First-principles data

Compound & System & Method & Remark & Result \\
\hline
gaseous Me-amd & name: the neutral radical of the N,N'-dimethylacetamidinato ligand & ωB97M-V//ωB97X-D3(BJ) & - & energy of the rearranged cation relative to the cation at the neutral geometry -0.85 eV; ΔE for anion relaxation from the neutral equilibrium structure -0.21 eV \\
gaseous Ni(CO)2(NCMe) & name: (acetonitrile)dicarbonylnickel & ωB97M-V//ωB97X-D3(BJ) & - & ΔE$_{relax}$ (cation, neutral geometry → cation geometry) -0.54 eV \\
gaseous SeMe(CF3) & name: methyl(trifluoromethyl)selenium & ωB97M-V//ωB97X-D3(BJ) & - & ΔE$_{relax}$ (cation, neutral geometry → cation geometry) -0.19 eV \\
gaseous GaH(NH3) & name: amminehydridogallium & ωB97M-V//ωB97X-D3(BJ) & - & ΔE$_{relax}$ (cation, neutral geometry → cation geometry) -0.37 eV \\
gaseous MgMe & name: methylmagnesium & ωB97M-V//ωB97X-D3(BJ) & - & ΔE$_{relax}$ (cation, neutral geometry → cation geometry) -0.05 eV; ΔE for anion relaxation from the neutral equilibrium structure -0.03 eV \\
gaseous RhCp(chd) & name: (1,3-cyclohexadiene)(cyclopentadienyl)rhodium & ωB97M-V//ωB97X-D3(BJ) & - & ΔE$_{relax}$ (cation, neutral geometry → cation geometry) -0.58 eV \\
gaseous MoO2Et & name: ethyldioxomolybdenum & ωB97M-V//ωB97X-D3(BJ) & - & ΔE$_{relax}$ (cation, neutral geometry → cation geometry) -0.17 eV; anion energy change on relaxation from the neutral geometry (with rearrangement) -1.30 eV \\
gaseous SeH(OMe) & name: hydrido(methoxo)selenium & ωB97M-V//ωB97X-D3(BJ) & - & ΔE$_{relax}$ (cation, neutral geometry → cation geometry) -0.55 eV \\
gaseous HfF2Cl2 & name: dichlorodifluorohafnium & ωB97M-V//ωB97X-D3(BJ) & - & ΔE$_{relax}$ (cation, neutral geometry → cation geometry) -0.74 eV \\
gaseous MoCp(CO)2 & name: dicarbonyl(cyclopentadienyl)molybdenum & ωB97M-V//ωB97X-D3(BJ) & a ground state's spin is unsure; spin-contaminated & ΔE$_{relax}$ (cation, neutral geometry → cation geometry) -0.29 eV \\
gaseous NiCl2(C2H4) & name: dichloro(ethylene)nickel & ωB97M-V//ωB97X-D3(BJ) & - & energy of the rearranged cation relative to the cation at the neutral geometry -1.00 eV; ΔE for anion relaxation from the neutral equilibrium structure -0.30 eV \\
gaseous HfCp2Br2 & name: dibromobis(cyclopentadienyl)hafnium & ωB97M-V//ωB97X-D3(BJ) & - & ΔE$_{relax}$ (cation, neutral geometry → cation geometry) -0.19 eV; ΔE for anion relaxation from the neutral equilibrium structure -0.34 eV \\
gaseous GaMe2(CH2tBu) & name: dimethyl(neopentyl)gallium & ωB97M-V//ωB97X-D3(BJ) & - & ΔE$_{relax}$ (cation, neutral geometry → cation geometry) -0.97 eV \\
gaseous Mo(cod)(CO)2 & name: dicarbonyl(1,5-cyclooctadiene)molybdenum & ωB97M-V//ωB97X-D3(BJ) & - & ΔE$_{relax}$ (cation, neutral geometry → cation geometry) -0.29 eV; ΔE for anion relaxation from the neutral equilibrium structure -0.17 eV \\
gaseous CO & name: carbon monoxide & ωB97M-V//ωB97X-D3(BJ) & - & ΔE$_{relax}$ (cation, neutral geometry → cation geometry) -0.02 eV \\
gaseous InMe(OtBu) & name: (tert-butoxo)(methyl)indium & ωB97M-V//ωB97X-D3(BJ) & - & ΔE$_{relax}$ (cation, neutral geometry → cation geometry) -1.05 eV; ΔE for anion relaxation from the neutral equilibrium structure -0.35 eV \\
gaseous HfCl4(NMe3) & name: tetrachloro(trimethylamine)hafnium & ωB97M-V//ωB97X-D3(BJ) & - & ΔE for relaxation of the cation from the neutral geometry to a weakly bound fragment complex -2.11 eV; ΔE for anion relaxation from the neutral equilibrium structure -0.38 eV \\
gaseous GeMe(OMe) & name: methoxo(methyl)germanium & ωB97M-V//ωB97X-D3(BJ) & - & ΔE$_{relax}$ (cation, neutral geometry → cation geometry) -0.37 eV; ΔE for anion relaxation from the neutral equilibrium structure -0.16 eV \\
gaseous GaMe(NH2) & name: amido(methyl)gallium & ωB97M-V//ωB97X-D3(BJ) & - & ΔE$_{relax}$ (cation, neutral geometry → cation geometry) -1.26 eV; ΔE for anion relaxation from the neutral equilibrium structure -0.39 eV \\
gaseous Si(CF3) & name: (trifluoromethyl)silicon & ωB97M-V//ωB97X-D3(BJ) & - & energy of the rearranged cation relative to the cation at the neutral geometry -1.86 eV; ΔE for anion relaxation from the neutral equilibrium structure -0.16 eV \\
gaseous NHSiMe3 & name: trimethylsilylaminyl radical & ωB97M-V//ωB97X-D3(BJ) & - & energy of the rearranged cation relative to the cation at the neutral geometry -4.25 eV; ΔE for anion relaxation from the neutral equilibrium structure -0.42 eV \\
gaseous Li(Me-amd) & name: (N,N'-dimethylacetamidinato)lithium & ωB97M-V//ωB97X-D3(BJ) & - & ΔE$_{relax}$ (cation, neutral geometry → cation geometry) -0.22 eV \\
gaseous Pt(CO)2 & name: dicarbonylplatinum & ωB97M-V//ωB97X-D3(BJ) & - & ΔE$_{relax}$ (cation, neutral geometry → cation geometry) -0.13 eV; ΔE for anion relaxation from the neutral equilibrium structure -0.14 eV \\
gaseous Zn(NEtMe)2 & name: bis(ethylmethylamido)zinc & ωB97M-V//ωB97X-D3(BJ) & - & ΔE$_{relax}$ (cation, neutral geometry → cation geometry) -0.29 eV \\